First-principles data

1. Ni2LaAsN (space group #63), interchange of one As atom and one Ni atom, charge: 0: r²SCAN formation energy of a close antisite pair 3.04 eV
2. ZnCdMg2S4 (space group #121), interchange of one Mg atom and one Zn atom, charge: 0: r²SCAN formation energy of a close antisite pair 0.02 eV